Calculated properties

Formula, Case, Functional, Remark, "EB(Mo 3d5/2) (EF = 0, calibrated to one experimental line) [eV]", Molybdenum 3d5/2 core-electron binding energy shift (ΔCEBE) from the same level in the substrate [eV]
pristine molybdenum (110) substrate, "surface Mo atom (bonded to 10 Mo, and to 2 C and Ru of the adsorbate; 0.1 Å above the adsorbate-free surface's top heavy atom) beside intact adsorbed Ru(EtCp)2, coverage = 0.89/nm2", PBEsol ΔSCF on r2SCAN+rVV10 geometries, "its lab check passed, but had no case like this; partly dissociated, with a bond stretched by over 18%", 228.11, 0.21